Calculated properties

Within r²SCAN+rVV10, P6$_4$22 TaSi$_2$(10$\bar{1}$0) grown on Pnma Ca$_3$AsN(100) is found to have a minimum interfacial distance of 1.96 Å and an interface dipole Δ of 2.68 eV.

Pm$\bar{3}$m MgPd(110) grown on Cmc2$_1$ Bi$_2$SiO$_5$(110) was studied in r²SCAN+rVV10, where its minimum interfacial distance equals 1.97 Å and its interface dipole Δ equals 1.71 eV.

Within r²SCAN+rVV10, P6$_3$/mmc Pt$_2$Si$_3$(0001) grown on Pn$\bar{3}$m Cu$_2$O(111) is found to have a minimum interfacial distance of 1.64 Å and an interface dipole Δ of -0.31 eV.

Pmna PdP$_2$O$_6$(010) grown on F$\bar{4}$3m CdSe(110) was studied in r²SCAN+rVV10, where its minimum interfacial distance equals 2.26 Å.

I4$_1$/amd Mo$_2$N(100) grown on R$\bar{3}$m Bi$_4$Te$_3$(10$\bar{1}$4) was studied in r²SCAN+rVV10, where its minimum interfacial distance equals 2.68 Å and its interface dipole Δ equals -0.08 eV.

Within r²SCAN+rVV10, P6$_3$/mmc Zn(0001) grown on F$\bar{4}$3m ScNiBi(110) is found to have a minimum interfacial distance of 2.39 Å and an interface dipole Δ of 0.30 eV.

Within r²SCAN+rVV10, Fm$\bar{3}$m TaC(100) grown on Pnnm FeP$_2$(010) is found to have a minimum interfacial distance of 1.82 Å and an interface dipole Δ of -1.46 eV.

Within r²SCAN+rVV10, Pnnm RuP$_2$(010) grown on P$\bar{6}$c2 BaTiSi$_3$O$_9$(11$\bar{2}$0) is found to have a minimum interfacial distance of 1.59 Å.